Calculated properties

| Crystal | Symmetry | System | Theory | net atomic charge of H from Bader analysis, defect charge state +1 [e] | net atomic charge of H from Bader analysis, defect charge state -1 [e] |
|---|---|---|---|---|---|
| Zn₄SeS₃ | P4̄3m, #215 | hydrogen-on-selenium substitution, an ordered alloy | r2SCAN meta-GGA | -0.46 | -0.45 |